Simulation summary

isolated system of one neutral selenium atom and one neutral silver atom, lowest-energy state found, with respect to the isolated atoms by scalar-relativistic PBE0 (remark: not checked against measurements) → interaction energy at a separation of 2.2 Å -1.878 eV
isolated system of one neutral hydrogen atom and one neutral strontium atom, lowest-energy state found, with respect to the isolated atoms by scalar-relativistic LDA (remark: not checked against measurements) → interaction energy at a separation of 0.25 Å 501.7 eV, interaction energy at a separation of 0.3 Å 343.5 eV, interaction energy at a separation of 0.35 Å 248.2 eV, interaction energy at a separation of 0.4 Å 185.3 eV, interaction energy at a separation of 0.45 Å 140.8 eV, interaction energy at a separation of 0.5 Å 108.0 eV
isolated system of one neutral zinc atom and one neutral yttrium atom, lowest-energy state found, with respect to the isolated atoms by scalar-relativistic MP2 (remark: not checked against measurements) → interaction energy at a separation of 0.9 Å 201.0 eV, interaction energy at a separation of 1 Å 127.9 eV, interaction energy at a separation of 1.1 Å 83.35 eV, interaction energy at a separation of 1.2 Å 55.00 eV, interaction energy at a separation of 1.3 Å 36.77 eV, interaction energy at a separation of 1.4 Å 25.04 eV
isolated system of one neutral yttrium atom and one neutral lanthanum atom, lowest-energy state found, with respect to the isolated atoms by scalar-relativistic MP2 (remark: not checked against measurements) → interaction energy at a separation of 0.8 Å 628.2 eV, interaction energy at a separation of 0.9 Å 403.0 eV, interaction energy at a separation of 1 Å 269.0 eV, interaction energy at a separation of 1.1 Å 183.3 eV, interaction energy at a separation of 1.2 Å 124.0 eV, interaction energy at a separation of 1.3 Å 85.00 eV
free pair of neutral cobalt atoms, lowest-energy state found, with respect to the isolated atoms by scalar-relativistic r²SCAN (remark: not checked against measurements) → interaction energy at a separation of 0.6 Å 588.5 eV, interaction energy at a separation of 0.7 Å 322.1 eV
an isolated pair of neutral Zn and W atoms, lowest electronic state found, relative to the separate atoms by scalar-relativistic LDA (remark: not checked against measurements) → interaction energy at a separation of 0.8 Å 432.0 eV, interaction energy at a separation of 0.9 Å 257.6 eV
an isolated pair of neutral Rh and Pd atoms, lowest electronic state found, relative to the separate atoms by scalar-relativistic MP2 (remark: not checked against measurements) → interaction energy at a separation of 0.4 Å 5650.1 eV, interaction energy at a separation of 0.6 Å 1693.6 eV, interaction energy at a separation of 0.7 Å 976.8 eV, interaction energy at a separation of 0.8 Å 560.3 eV, interaction energy at a separation of 0.9 Å 330.3 eV, interaction energy at a separation of 1 Å 200.6 eV
isolated system of one neutral scandium atom and one neutral barium atom, lowest-energy state found, with respect to the isolated atoms by scalar-relativistic ωB97M-V (remark: not checked against measurements) → interaction energy at a separation of 0.25 Å 11692.6 eV, interaction energy at a separation of 0.3 Å 7515.2 eV, interaction energy at a separation of 0.35 Å 5080.2 eV, interaction energy at a separation of 0.4 Å 3583.0 eV, interaction energy at a separation of 0.45 Å 2616.2 eV, interaction energy at a separation of 0.5 Å 1929.7 eV
isolated system of one neutral iron atom and one neutral copper atom, lowest-energy state found, with respect to the isolated atoms by scalar-relativistic LDA (remark: not checked against measurements) → interaction energy at a separation of 1.2 Å 26.30 eV, interaction energy at a separation of 1.3 Å 15.74 eV, interaction energy at a separation of 1.4 Å 8.920 eV, interaction energy at a separation of 1.5 Å 4.501 eV, interaction energy at a separation of 1.6 Å 1.721 eV, interaction energy at a separation of 1.8 Å -1.132 eV
free pair of neutral copper atoms, lowest-energy state found, with respect to the isolated atoms by scalar-relativistic Hartree-Fock (remark: not checked against measurements) → interaction energy at a separation of 0.25 Å 8797.0 eV, interaction energy at a separation of 0.3 Å 5706.0 eV, interaction energy at a separation of 0.35 Å 3908.8 eV, interaction energy at a separation of 0.4 Å 2622.6 eV, interaction energy at a separation of 0.45 Å 1795.4 eV, interaction energy at a separation of 0.5 Å 1264.2 eV
isolated system of one neutral potassium atom and one neutral niobium atom, lowest-energy state found, with respect to the isolated atoms by scalar-relativistic Hartree-Fock (remark: not checked against measurements) → interaction energy at a separation of 2 Å 4.457 eV, interaction energy at a separation of 2.2 Å 2.660 eV, interaction energy at a separation of 2.4 Å 1.698 eV, interaction energy at a separation of 2.6 Å 1.096 eV
isolated system of one neutral niobium atom and one neutral tungsten atom, lowest-energy state found, with respect to the isolated atoms by scalar-relativistic MP2 (remark: not checked against measurements; lacks spin-orbit coupling, which matters here; far from CCSD(T), as second order isn't enough) → interaction energy at a separation of 1.4 Å 19.21 eV, interaction energy at a separation of 1.5 Å 6.741 eV, interaction energy at a separation of 1.6 Å -1.001 eV, interaction energy at a separation of 1.8 Å -7.891 eV
isolated system of one neutral chromium atom and one neutral ruthenium atom, lowest-energy state found, with respect to the isolated atoms by scalar-relativistic Hartree-Fock (remark: not checked against measurements) → interaction energy at a separation of 2 Å 2.378 eV
isolated system of one neutral cadmium atom and one neutral iodine atom, lowest-energy state found, with respect to the isolated atoms by scalar-relativistic PBE0 (remark: not checked against measurements) → interaction energy at a separation of 0.8 Å 721.6 eV, interaction energy at a separation of 0.9 Å 461.7 eV, interaction energy at a separation of 1 Å 292.9 eV, interaction energy at a separation of 1.1 Å 186.5 eV, interaction energy at a separation of 1.2 Å 120.0 eV, interaction energy at a separation of 1.3 Å 78.18 eV
an isolated pair of neutral Pd and Sn atoms, lowest electronic state found, relative to the separate atoms by scalar-relativistic ωB97M-V (remark: not checked against measurements) → interaction energy at a separation of 1.4 Å 44.75 eV, interaction energy at a separation of 1.5 Å 27.92 eV, interaction energy at a separation of 1.6 Å 16.97 eV, interaction energy at a separation of 1.8 Å 5.066 eV, interaction energy at a separation of 2 Å 0.239 eV, interaction energy at a separation of 2.2 Å -1.479 eV
isolated system of one neutral fluorine atom and one neutral cesium atom, lowest-energy state found, with respect to the isolated atoms by scalar-relativistic CCSD(T) (remark: not checked against measurements) → interaction energy at a separation of 0.5 Å 961.4 eV, interaction energy at a separation of 0.6 Å 555.1 eV, interaction energy at a separation of 0.7 Å 342.8 eV, interaction energy at a separation of 0.8 Å 213.9 eV, interaction energy at a separation of 0.9 Å 130.0 eV, interaction energy at a separation of 1 Å 77.84 eV
isolated system of one neutral arsenic atom and one neutral antimony atom, lowest-energy state found, with respect to the isolated atoms by scalar-relativistic CCSD(T) (remark: not checked against measurements) → interaction energy at a separation of 1.4 Å 32.50 eV, interaction energy at a separation of 1.5 Å 20.30 eV, interaction energy at a separation of 1.6 Å 11.94 eV, interaction energy at a separation of 1.8 Å 2.414 eV, interaction energy at a separation of 2 Å -1.636 eV, interaction energy at a separation of 2.2 Å -2.968 eV
isolated system of one neutral magnesium atom and one neutral zirconium atom, lowest-energy state found, with respect to the isolated atoms by scalar-relativistic LDA (remark: not checked against measurements) → interaction energy at a separation of 0.5 Å 980.1 eV, interaction energy at a separation of 0.6 Å 545.6 eV, interaction energy at a separation of 0.7 Å 321.8 eV, interaction energy at a separation of 0.8 Å 204.1 eV, interaction energy at a separation of 0.9 Å 137.1 eV, interaction energy at a separation of 1 Å 94.99 eV
an isolated pair of neutral Mn and Ta atoms, lowest electronic state found, relative to the separate atoms by scalar-relativistic CCSD(T) (remark: not checked against measurements; lacks spin-orbit coupling, which matters here; less sure, as one determinant describes the pair poorly) → interaction energy at a separation of 1.1 Å 68.30 eV, interaction energy at a separation of 1.2 Å 38.22 eV, interaction energy at a separation of 1.3 Å 20.45 eV, interaction energy at a separation of 1.4 Å 10.07 eV, interaction energy at a separation of 1.8 Å -0.346 eV, interaction energy at a separation of 2 Å -0.486 eV
isolated system of one neutral rubidium atom and one neutral tungsten atom, lowest-energy state found, with respect to the isolated atoms by scalar-relativistic ωB97M-V (remark: not checked against measurements) → interaction energy at a separation of 0.35 Å 9295.5 eV, interaction energy at a separation of 0.4 Å 6373.6 eV, interaction energy at a separation of 0.45 Å 4497.9 eV, interaction energy at a separation of 0.5 Å 3210.0 eV, interaction energy at a separation of 0.6 Å 1681.4 eV, interaction energy at a separation of 0.7 Å 952.4 eV
isolated system of one neutral boron atom and one neutral fluorine atom, lowest-energy state found, with respect to the isolated atoms by scalar-relativistic CCSD(T) (remark: not checked against measurements) → interaction energy at a separation of 0.6 Å 69.78 eV, interaction energy at a separation of 0.7 Å 31.68 eV, interaction energy at a separation of 0.8 Å 11.46 eV, interaction energy at a separation of 0.9 Å 0.953 eV, interaction energy at a separation of 1 Å -4.303 eV, interaction energy at a separation of 1.1 Å -6.721 eV
isolated system of one neutral sodium atom and one neutral tellurium atom, lowest-energy state found, with respect to the isolated atoms by scalar-relativistic Hartree-Fock (remark: not checked against measurements) → interaction energy at a separation of 0.7 Å 401.4 eV, interaction energy at a separation of 0.8 Å 256.0 eV, interaction energy at a separation of 0.9 Å 159.9 eV, interaction energy at a separation of 1 Å 100.8 eV, interaction energy at a separation of 1.1 Å 65.10 eV, interaction energy at a separation of 1.2 Å 43.34 eV
isolated system of one neutral magnesium atom and one neutral krypton atom, lowest-energy state found, with respect to the isolated atoms by scalar-relativistic CCSD(T) (remark: not checked against measurements) → interaction energy at a separation of 1.1 Å 62.47 eV, interaction energy at a separation of 1.2 Å 44.66 eV, interaction energy at a separation of 1.3 Å 31.77 eV, interaction energy at a separation of 1.4 Å 22.47 eV, interaction energy at a separation of 1.5 Å 15.87 eV, interaction energy at a separation of 1.6 Å 11.23 eV
isolated system of one neutral potassium atom and one neutral lutetium atom, lowest-energy state found, with respect to the isolated atoms by scalar-relativistic CCSD(T) (remark: not checked against measurements) → interaction energy at a separation of 1.6 Å 16.72 eV, interaction energy at a separation of 1.8 Å 8.935 eV, interaction energy at a separation of 2 Å 4.916 eV, interaction energy at a separation of 2.2 Å 2.790 eV, interaction energy at a separation of 2.4 Å 1.620 eV, interaction energy at a separation of 2.6 Å 0.932 eV
isolated system of one neutral molybdenum atom and one neutral tellurium atom, lowest-energy state found, with respect to the isolated atoms by scalar-relativistic ωB97M-V (remark: not checked against measurements) → interaction energy at a separation of 0.35 Å 8491.0 eV, interaction energy at a separation of 0.4 Å 5832.6 eV, interaction energy at a separation of 0.45 Å 4193.2 eV, interaction energy at a separation of 0.5 Å 3118.8 eV, interaction energy at a separation of 0.6 Å 1795.2 eV, interaction energy at a separation of 0.7 Å 1038.5 eV
isolated system of one neutral fluorine atom and one neutral osmium atom, lowest-energy state found, with respect to the isolated atoms by scalar-relativistic MP2 (remark: not checked against measurements; lacks spin-orbit coupling, which matters here) → interaction energy at a separation of 0.8 Å 167.6 eV, interaction energy at a separation of 0.9 Å 97.35 eV, interaction energy at a separation of 1 Å 56.73 eV, interaction energy at a separation of 1.1 Å 31.96 eV, interaction energy at a separation of 1.2 Å 16.74 eV, interaction energy at a separation of 1.3 Å 7.583 eV
isolated system of one neutral carbon atom and one neutral barium atom, lowest-energy state found, with respect to the isolated atoms by scalar-relativistic CCSD(T) (remark: not checked against measurements) → interaction energy at a separation of 0.45 Å 944.9 eV, interaction energy at a separation of 0.5 Å 702.8 eV, interaction energy at a separation of 0.6 Å 405.1 eV, interaction energy at a separation of 0.7 Å 247.8 eV, interaction energy at a separation of 0.8 Å 158.0 eV, interaction energy at a separation of 0.9 Å 101.7 eV
isolated system of one neutral gallium atom and one neutral lead atom, lowest-energy state found, with respect to the isolated atoms by scalar-relativistic Hartree-Fock (remark: not checked against measurements; lacks spin-orbit coupling, which matters here) → interaction energy at a separation of 1.8 Å 7.272 eV, interaction energy at a separation of 2 Å 2.689 eV, interaction energy at a separation of 2.2 Å 0.389 eV, interaction energy at a separation of 2.4 Å -0.672 eV
isolated system of one neutral chromium atom and one neutral zirconium atom, lowest-energy state found, with respect to the isolated atoms by scalar-relativistic r²SCAN (remark: not checked against measurements) → interaction energy at a separation of 0.25 Å 9898.5 eV, interaction energy at a separation of 0.3 Å 6583.3 eV, interaction energy at a separation of 0.35 Å 4390.9 eV, interaction energy at a separation of 0.4 Å 3034.4 eV, interaction energy at a separation of 0.45 Å 2178.5 eV, interaction energy at a separation of 0.5 Å 1599.1 eV
isolated system of one neutral ruthenium atom and one neutral tellurium atom, lowest-energy state found, with respect to the isolated atoms by scalar-relativistic Hartree-Fock (remark: not checked against measurements) → interaction energy at a separation of 1.4 Å 51.71 eV, interaction energy at a separation of 1.5 Å 33.74 eV, interaction energy at a separation of 1.6 Å 21.91 eV, interaction energy at a separation of 1.8 Å 8.862 eV, interaction energy at a separation of 2 Å 2.988 eV, interaction energy at a separation of 2.2 Å 0.519 eV
an isolated pair of neutral F and Na atoms, lowest electronic state found, relative to the separate atoms by scalar-relativistic PBE0 (remark: not checked against measurements) → interaction energy at a separation of 1.4 Å -0.459 eV, interaction energy at a separation of 1.5 Å -2.431 eV
isolated system of one neutral vanadium atom and one neutral chromium atom, lowest-energy state found, with respect to the isolated atoms by scalar-relativistic Hartree-Fock (remark: not checked against measurements) → interaction energy at a separation of 0.2 Å 10337.0 eV, interaction energy at a separation of 0.25 Å 6385.1 eV, interaction energy at a separation of 0.3 Å 4090.6 eV, interaction energy at a separation of 0.35 Å 2736.7 eV, interaction energy at a separation of 0.4 Å 1913.6 eV, interaction energy at a separation of 0.45 Å 1392.8 eV